Formula; Symmetry; Case; Method; Remark; Result
CsTlMn2Cl6; C2/c; -; r2SCAN+U+rVV10; -; sizes of spin moments (with spin-orbit coupling, Mn) 4.30 μB
tetragonal Ni15Zn4Ge; #123; -; DFT-r2SCAN; -; "magnetisation 0.34 T; spin polarisation at Fermi level -59 %"
rhombohedral ZrTa2Ir2Ga2; #166; iridium-193 Mössbauer spectra; DFT-r2SCAN; -; isomer shift against Ir metal (Ir) 1.85 mm/s
monoclinic Mg3InSn2; #15; -; DFT-r2SCAN; -; "interband ε2 (0.5 eV) 113; interband ε2 (0.75 eV) 78; interband ε2 (1 eV) 62; interband ε2 (1.25 eV) 49; interband ε2 (1.5 eV) 44; interband ε2 (2 eV) 34"
shandite-type Co3InSnS2; -; -; DFT-r2SCAN; -; "shear modulus 67.8 GPa; Young's modulus 170 GPa; Poisson ratio 0.25; density 7.30 g/cm³; hydrostatic bulk modulus 114 GPa; universal anisotropy index 0.14"
rhombohedral In2GaNpCl6; #146; -; r2SCAN+rVV10; -; magnetisation 0.16 T
tetragonal Sc2AuGa; #123; -; DFT-r2SCAN; -; "width of hyperbolic range 0.00 eV; mean interband ε2 from 800 to 2500 nm 28"
orthorhombic Ba3SiAs4; #62; -; r2SCAN+rVV10 shifted to the HSE06 gap; -; "calculated onset above band gap 0.10 eV; onset of direct absorption at 10 per μm 1.82 eV; direct absorption at 589 nm 38 per μm; efficiency of an ideal solar cell 0.5 μm thick by direct absorption 26.1 %"
Co2NbTe3; P21/m; -; r2SCAN+rVV10; -; "states at the Fermi level per eV per atom of its element (Co 3d) 0.41; states at the Fermi level per eV per atom of its element (Nb 4d) 0.32; states at the Fermi level per eV per atom of its element (Te 5s) 0.004; states at the Fermi level per eV per atom of its element (Te 5p) 0.13"
high-temperature tetragonal La2CuO4; -; -; DFT-HSE06; -; calculated band gap 2.77 eV
cubic AgF; #221; -; DFT-r2SCAN; -; "mean Bader basin volume (Ag) 15.4 Å³; mean Bader basin volume (F) 10.9 Å³"
monoclinic NaGaCl3; #14; -; r2SCAN+rVV10; -; "hole mass (at 25° from the normal to the bc plane) 1.9 m_e; hole mass (along b) 3.3 m_e; hole mass (at 2° from [10−1]) 6.1 m_e"
trigonal ZrNbHgC; #164; -; DFT-r2SCAN; -; "mean Bader charge (Zr) 1.66 e; mean Bader charge (Nb) 1.39 e; mean Bader charge (Hg) -0.98 e; mean Bader charge (C) -2.08 e"
tetragonal YTaCo; #129; -; DFT-r2SCAN; metallic, and in good metals electrons carry most of the heat; "bulk over shear modulus 2.57; longitudinal sound speed 4.36 km/s; transverse sound speed 2.21 km/s; mean sound speed 2.48 km/s; Debye temperature 272 K; minimum lattice thermal conductivity 0.67 W/(m K)"
RuIrSb6; C2/m; -; r2SCAN+rVV10; -; "mean Bader charge (Ru) -0.50 e; mean Bader charge (Ir) -0.89 e; mean Bader charge (Sb) 0.23 e"
monoclinic Cs3NaV2Cl9; #12; -; r2SCAN+U+rVV10; -; largest spin moment within a sphere 2.12 μB
orthorhombic Ag2AlS3; #44; -; DFT-r2SCAN; -; "width of hyperbolic range 0.27 eV; mean interband ε2 from 800 to 2500 nm 11"
Ta2Nb5Au; I4/mmm; -; DFT-r2SCAN; -; "reflectance (450 nm) 53 %; reflectance (550 nm) 63 %; reflectance (633 nm) 67 %; reflectance (650 nm) 67 %"
tetragonal Mn2Co2NiIrAl2; #115; -; DFT-r2SCAN; -; "electrons per atom (filled shells, Mn 3d) 5.7; band centre from the Fermi level (filled shells, Mn 3d) -2.37 eV; electrons per atom (filled shells, Co 3d) 7.9; band centre from the Fermi level (filled shells, Co 3d) -1.77 eV; electrons per atom (filled shells, Ni 3d) 8.8; band centre from the Fermi level (filled shells, Ni 3d) -2.35 eV"
cubic La12Ni6Al; #204; -; DFT-r2SCAN; -; calculated band gap 0.00 eV
Heusler Co2MnGa; #225; -; DFT-r2SCAN; -; states at the Fermi level 0.60 per eV per atom
triclinic C26H20O4; #2; -; DFT-HSE06; -; calculated band gap 4.93 eV
orthorhombic NiRu3Ga4; #47; -; DFT-r2SCAN; -; "plasma frequency 5.03 eV; rms Fermi velocity 6.35 ×10⁵ m/s; resistivity times mean free path 13.2 ×10⁻¹⁶ Ω m²; lowest plasma frequency 4.47 eV; highest plasma frequency 5.50 eV; resistivity times mean free path along best axis 11.4 ×10⁻¹⁶ Ω m²"
orthorhombic Ba3PdAs4; #71; -; r2SCAN+rVV10; -; "bulk over shear modulus 2.21; longitudinal sound speed 3.80 km/s; transverse sound speed 2.02 km/s; mean sound speed 2.25 km/s; Debye temperature 216 K; minimum lattice thermal conductivity 0.45 W/(m K)"
cubic Cu9In4; #215; -; DFT-r2SCAN; -; energy of formation -0.02 eV/atom
Ni6SnSb; Pmm2; -; DFT-r2SCAN; -; "mean Bader basin volume (Ni) 11.4 Å³; mean Bader basin volume (Sn) 15.1 Å³; mean Bader basin volume (Sb) 16.4 Å³"
orthorhombic La2YAu; #44; -; DFT-r2SCAN; -; "mean Bader charge (La) 0.65 e; mean Bader charge (Y) 0.77 e; mean Bader charge (Au) -2.06 e"
orthorhombic Sc3BS6; #36; -; DFT-r2SCAN; -; "electrons per atom (filled shells, Sc 3d) 1.6; electrons per atom (filled shells, B 2p) 2.3; electrons per atom (filled shells, S 3p) 4.7; band centre from the valence band top (filled shells, S 3p) -2.52 eV"
tetragonal Ti2CrCoIr2Ga2; #115; -; DFT-r2SCAN; -; "resistivity times mean free path along worst axis 105 ×10⁻¹⁶ Ω m²; spin polarisation of current -90 %"
FrAmS2; R-3m; -; r2SCAN+rVV10; -; "permittivity at 633 nm (ε1) 6.9; permittivity at 633 nm (ε2) 1.4"
tetragonal Fe2VAl; #123; -; DFT-r2SCAN; -; "field gradient Vzz (Al) -0.94 ×10²¹ V/m²; field gradient's asymmetry (Al) 0.00; quadrupole coupling size (Al) 3.33 MHz; highest NQR line (Al) 0.999 MHz"
monoclinic RbPdSe; #12; -; r2SCAN+rVV10; -; "width of hyperbolic range 1.84 eV; mean interband ε2 from 800 to 2500 nm 1.3"